{"formula": "amorphous multicomponent oxide with In, Ga and Zn cations in a mole ratio of 4:1:1", "case": "O atom (neighbours Zn at 2.02 Å (which has 4 O), In at 2.13 Å (5 O), In at 2.23 Å (5 O), In at 2.26 Å (5 O); 2.54 Å from the defect) at interstitial H (charge -1; as H on metal; nearest metals In at 1.8 Å, In at 2.0 Å, In at 2.9 Å, In at 3.0 Å and Ga at 3.0 Å)", "xc": "DFT (r2SCAN)", "remark": "not checked against measurements; a learned potential made the glass; usually not the lowest form at this charge; without the cell's charged background, about 0.2 eV higher per unit of positive charge; with the core hole its sign may differ", "initial-state O 1s core-level binding energy shift relative to the O average in the defect-free film [eV]": -0.36, "defect-induced initial-state shift in the O 1s binding energy of the same atom [eV]": -0.59}
{"formula": "clean Si(001)-(2×1)", "case": "reaction SiCl2(g) → SiCl2* (addition to dangling bonds; the Si atom bridges the two sites) at neighbouring atoms of two dimers in one row (bare Ge and bare Ge), 2.36 nm² cell", "xc": "r²SCAN+rVV10", "remark": "this method missed its lab check on barriers; a state with two lone dangling bonds may have a lower, spin-polarized form; no saddle was found", "barrier height with respect to the start of the path [eV]": 0.00}
{"formula": "the gas-phase dissociation Nb(SiH3)Cl4⁻ → NbCl4 + SiH3⁻", "xc": "ωB97M-V//ωB97X-D3(BJ)", "remark": "not checked against measurements", "energy of dissociation at 0 K [eV]": 2.87}
{"formula": "a-Si₃N₄ with 4.3 NH₂/nm² and 4.3 NH/nm²", "case": "reaction [C2H3O2]* + Mo(cht)(CO)3 → [C2H3O2]Mo(cht)(CO)2* + CO (Mo(cht)(CO)3 = tricarbonyl(cycloheptatriene)molybdenum) at a full inhibitor layer of acetic acid (bound by AcOH + NH2* → C2H3O2* + NH3; 4.3 per nm²), less one molecule per cell,, 1.16 nm² cell", "xc": "optB88-vdW//r²SCAN+rVV10", "remark": "not checked against measurements; an unconfirmed saddle; its edge-sharing tetrahedra may be unusually reactive; one patch of a glass that a learned potential made; the slab has a lower form", "energy of the transition state with respect to the separated reactants [eV]": 0.53, "activation energy E_a referenced to the adsorbed state [eV]": 1.59}
{"formula": "InGaZnO₄ quenched into the amorphous state at 3 K ps⁻¹", "case": "In atom (bonded to 5 O; to 4 O without the defect; 3.47 Å from the defect) at an O vacancy (charge 0; the missing O was bonded to 3 Ga; nearest metals Ga at 1.7 Å, Ga at 1.9 Å, Ga at 2.4 Å, Ga at 2.8 Å and Zn at 3.3 Å)", "xc": "LAK on r²SCAN geometries", "remark": "such values missed their lab check, which had only other elements; a learned potential made the glass", "indium-115 quadrupolar coupling C_Q [MHz]": 150}
{"formula": "4H-SiC (P63mc) with In on 2.08% of the C sites (1.0×10²¹ cm⁻³)", "case": "periodic array of neutral dopants, site beside 4 Si (hexagonal), at the undoped r2SCAN lattice, site symmetry 3m, no spin-orbit coupling", "xc": "LAK on r²SCAN geometries", "remark": "not checked against measurements; another form is close in energy, and other methods may prefer it; one dopant per cell can't show mixed charge states", "number of free carriers each dopant contributes to the host bands": 0.00}
{"formula": "Au₃In", "sg": "#59", "case": "r2SCAN structure, axes a < c < b", "xc": "r²SCAN + SOC + Boltzmann transport with a constant relaxation time", "remark": "the same calculation in r2SCAN missed its lab check on Hall coefficients for a constant mean free path; the mean Hall coefficient's sign depends on the scattering that is assumed", "low-field ordinary Hall constant at 295 K for a field applied along the a direction (positive if hole-like) [×10⁻¹⁰ m³/C]": 0.129, "ordinary R_H at 295 K (H ∥ b, low-field limit, negative if electron-like) [×10⁻¹⁰ m³/C]": 0.032, "ordinary Hall coefficient R_0 in the low-field limit (T = 295 K, H ∥ c, negative for electrons) [×10⁻¹⁰ m³/C]": 0.336, "direction-averaged ordinary low-field Hall coefficient R_H at 295 K (negative for electrons) [×10⁻¹⁰ m³/C]": 0.165}
{"formula": "SiO₂/Si(001) (model 2)", "case": "Si atom (bonded to 3 Si at 2.35 to 2.39 Å; 0.0 Å from the defect's centre; 0.9 Å into the Si from the interface) at a Si dangling bond (backed by three Si, a centre of the Pb family) (charge -1; 0.9 Å into the Si from the interface) in a stack", "xc": "PBEsol ΔSCF on HSE06 geometries", "remark": "atoms' shifts narrowly missed their lab check; one small model of the interface; the frozen core made Si's shifts 12% too large in test molecules", "Si 2p core-level binding-energy shift ΔE_B from the average peak position inside the pristine silicon [eV]": -1.29, "initial-state Si 2p CLS vs. the mean line of the defect-free Si interior [eV]": -1.23, "core-hole relaxation contribution to the Si 2p photoelectron binding-energy shift, with zero at the mean line inside the defect-free silicon [eV]": -0.06}
{"formula": "(101̄0) face of AlN with no preadsorbed species", "case": "etch step *AlBr + HBr(g) → *AlBr-Br + H (on 1 N) (HBr splitting its H-Br bond; once the site has reacted with 1 HBr), 0.93 nm² cell", "xc": "r²SCAN+rVV10", "energy of the highest occupied state of the initial slab, referenced to vacuum [eV]": -6.24, "lowest unoccupied level of the slab relative to the vacuum level before reaction [eV]": -3.27}
{"formula": "single H₂ molecule in an interstitial position in amorphous 1:5 In-Ga oxide", "xc": "hybrid DFT (HSE06)", "remark": "a learned potential made the glass; not checked against measurements", "σ of the lowest single-hop migration energy E_m of H₂ over void-adjacent sites (q = 0) [eV]": 0.36, "site-to-site standard deviation of the lowest barrier for splitting H₂ into one metal-bonded hydrogen and a hydroxyl group in a single hop (sites beside voids, charge 0) [eV]": 0.22}
{"formula": "W (110), bare", "case": "reaction Mo(NtBu)2(NMe2)2 → Mo(NtBu)2(NMe2)* + NMe2* (Mo(NtBu)2(NMe2)2 = bis(tert-butylimido)bis(dimethylamido)molybdenum) at a full inhibitor layer of acetylacetone (enol) (bound by Hacac → C5H7O2* + ½ H2; 2.7 per nm²), 1.48 nm² cell, gas at 10 Pa", "xc": "transition-state theory on r²SCAN+rVV10", "remark": "not checked against measurements; from a constrained structure, not a true saddle; the final products' energy is unknown; with estimated vibrations", "log10(r_net / s⁻¹) per site at 150 °C, competing reactions neglected": -46.1, "log10(r_net / s⁻¹) per site at 250 °C, competing reactions neglected": -38.6, "log10(r_net / s⁻¹) per site at 350 °C, competing reactions neglected": -33.4}
{"formula": "Al₀.₆₇Sc₀.₃₃N with 8.33% cation-site B doping in the layered-hexagonal (h-BN-type) phase, layers held planar", "case": "clamped to the wurtzite phase's (0001) plane at +2% biaxial strain, one quasi-random Al28Sc16B4N48 cell", "xc": "DFT (PBEsol)", "remark": "not checked against measurements", "a lattice parameter [angstrom]": 3.317, "c-axis length [angstrom]": 4.460}
{"formula": "C₂H₂* → CHC* + H* on Ni(111)", "xc": "harmonic transition-state theory on r²SCAN+rVV10//rev-vdW-DF2", "remark": "the same calculation in rev-vdW-DF2 missed its lab check on barriers", "log10 k_fwd (s⁻¹) at 200 °C": 2.9, "log10 k_fwd (s⁻¹) at 300 °C": 4.8, "log10 k_fwd (s⁻¹) at 400 °C": 6.2, "log₁₀(k_−1/s⁻¹), reverse step, per site with θ = 1 for each reacting adsorbate, T = 300 °C": 6.5, "reactive sticking coefficient at 300 °C (log10)": 0.0}
{"formula": "aqueous-phase ligand substitution step [Zn(NH₃)(H₂O)₅]²⁺ + NH₃ ⇄ [Zn(NH₃)₂(H₂O)₄]²⁺ + H₂O", "xc": "DLPNO-CCSD(T)/CBS//B3LYP-D4 plus ωB97M-V/SMD solvation with no outer waters", "remark": "the same calculation in ωB97M-V/SMD missed its lab check; the method's mean absolute error on like measurements is 9.5 log units", "decadic logarithm of the complexation constant at 25 °C": 4.1}
{"formula": "ordered Hf₀.₅Zr₀.₅O₂", "sg": "#7", "case": "oxygen vacancy defect adjacent to oxygen-site fluorine (Vac(O)–F(O)), polar orthorhombic phase, Hf and Zr in alternate (001) planes, charge +1, on the O site with 2 Hf at 2.12 to 2.24 Å and 2 Zr at 2.15 to 2.26 Å and the O site with 2 Hf at 2.04 to 2.13 Å and 1 Zr at 2.17 Å", "xc": "DFT (r2SCAN)", "remark": "such values missed their lab check, which had only other elements; the frozen core may make Hf's shifts 10 to 20% too large", "initial-state Hf 4f core-level binding energy shift relative to the pristine crystal for an atom 1.3 Å from the defect center [eV]": 0.30, "initial-state Hf 4f core-level binding energy shift relative to the pristine crystal for an atom 2.9 Å from the defect center [eV]": 0.27, "initial-state Hf 4f core-level binding energy shift relative to the pristine crystal for an atom 3.1 Å from the defect center [eV]": -0.09}
{"formula": "α-AlF₃(011̄2) with one extra AlF₃ formula unit", "case": "ligand transfer F* + GaCl3 → Cl* + GaFCl2, which hands Cl to the added Al atom (originally bonded to 5 F), 1.92 nm² cell", "xc": "RPBE//r²SCAN+rVV10", "remark": "r2SCAN+rVV10 missed its lab check on barriers; a higher saddle may lie on the way; a lower path may exist; the barrier may be largely the molecule's release from another site; this method's largest rise lies between other states", "activation energy E_a, referenced to the adsorbed state [eV]": 1.07, "E_TS − E_separated reactants [eV]": 0.65, "reverse barrier height referenced to the adsorbed products [eV]": 0.39, "E_a,overall (largest rise from any state to a later one, incl. desorption) [eV]": 1.24}
{"formula": "adsorbate-free CoSi₂(111) cut to expose an intact Si-Co-Si sandwich layer", "case": "O atom (in OH; bonded to H, and to Si of the surface) of reacted acetic acid (split into C2H3O (on Co and Si) and OH (on Si)), coverage 0.91 per nm²", "xc": "r²SCAN ΔSCF on r²SCAN+rVV10 geometries", "remark": "not checked against measurements; other products may be lower", "O 1s BE shift (adsorbate-free surface WF added, ref. O bound to H and C in AcOH gas) [eV]": -3.62, "initial-state part of the O 1s shift (relative to O bonded to H and C in gaseous AcOH, after adding the adsorbate-free surface's work function) [eV]": -0.32, "final-state (screening) part of the O 1s shift (relative to O bonded to H and C in gaseous AcOH, after adding the adsorbate-free surface's work function) [eV]": -3.30}
{"formula": "the gas-phase ion-pair formation e⁻ + Ti(MeCp)Br3 → Ti(MeCp)Br2⁺ + Br⁻ + e⁻", "xc": "r²SCAN-D4//ωB97X-D3(BJ)", "remark": "not checked against measurements", "thermochemical threshold E_th(0 K) [eV]": 7.21}
{"formula": "tausonite (SrTiO₃)", "case": "strontium-site copper (Cu(Sr))", "xc": "hybrid DFT (HSE06)", "remark": "this method missed its lab check", "maximum stable charge state, q_max [e]": 1, "q_min (lowest stable charge state) [e]": -1}
{"formula": "YNi₂P₂", "sg": "#139", "case": "r2SCAN structure", "xc": "r²SCAN + SOC + Boltzmann transport with a constant mean free path", "remark": "the same calculation in r2SCAN missed its lab check", "single-band carrier concentration at 295 K from the absolute value of the mean R_H [×10²² cm⁻³]": 2.13, "μ_H(295 K) per nm of mean free path [cm²/(V s)]": 1.87}
{"formula": "clean InN(10-10)", "case": "neutral O atom on N's site, 1.61 nm² cell", "xc": "r²SCAN+rVV10", "average O-host bond distance d_avg (surface atomic layer) [angstrom]": 2.11, "mean distance from O in the second atomic layer to its bonded host neighbours [angstrom]": 2.21, "average O–host bond length for O in the third atomic layer [angstrom]": 2.24, "mean length of the O atom's bonds to the host (in the fourth atomic layer) [Å]": 2.22, "average bond length between an O atom in the sixth atomic layer and its host neighbors [angstrom]": 2.23}
{"formula": "Sn-doped m-HfO₂ (P21/c), 3.12 cat% Sn", "case": "stress-free, one quasi-random Hf31SnO64 cell", "xc": "DFT (r2SCAN)", "remark": "not checked against measurements", "min(a_pc, b_pc, c_pc) [angstrom]": 5.114, "length of the middle pseudocubic axis [angstrom]": 5.177, "longest edge of the pseudocubic cell [angstrom]": 5.299}
{"formula": "acid dissociation equilibrium C₄H₇NO₄ ⇌ H⁺ + C₄H₆NO₄⁻ in aqueous solution", "case": "ligand, in any protonation state: iminodiacetate", "xc": "ωB97M-V/C-PCM//B3LYP-D4 with no outer waters and a literature proton hydration energy", "remark": "the same calculation in ωB97M-V/SMD missed its lab check", "pK_a at 25 °C": 3.1}
{"formula": "fluorite AuAl2(110) with one adsorbed O atom per cell", "case": "153 Å² surface cell", "xc": "r²SCAN + Boltzmann transport", "remark": "this method missed its lab check on pure metals; the bare face reconstructs in this cell", "1 − p, with p the Fuchs specularity parameter (0 for specular reflection)": 0.456, "dρ/d(1/t) per surface in the thick-film limit, averaged over transport directions [μΩ cm nm]": 8.10, "resistivity size-effect coefficient per surface, Δρ × t, thick-film limit, transport along [11̄0] [μΩ cm nm]": 7.35, "resistivity size-effect coefficient per surface, Δρ × t, thick-film limit, transport along [001] [μΩ cm nm]": 8.84, "cross section for diffuse scattering per defect [Å²]": 26.4, "added resistivity × thickness versus the clean surface, scaled to one defect per nm² [μΩ cm nm]": 4.69}